{"compound": "LaPd2SiP", "space_group": "I4mm, no. 107", "method": "optB86b-vdW", "volume [A^3/atom]": 17.8}
{"compound": "Lu2Au3", "space_group": "I4/mmm, no. 139", "method": "r2SCAN meta-GGA", "volume [A^3/atom]": 20.5}